{"compound": "C diffusion along the Σ13 (431)[-111] symmetric tilt grain boundary in fcc Cu", "method": "PBEsol", "remark": "the same calculation in r2SCAN missed its lab check", "solute segregation energy from the preferred site in bulk copper (negative for binding) [eV]": -0.90}
{"compound": "Mg diffusion along the coincidence interface of Cu(001) with TiN(001)", "system": "matched at 13:9 surface cells, rotated by 33.7°, TiN strained by 1.5% and 1.5%", "method": "PBEsol", "remark": "the same calculation in r2SCAN missed its lab check; an idealized interface", "solute segregation energy from the preferred site in bulk copper (negative for binding) [eV]": -0.71}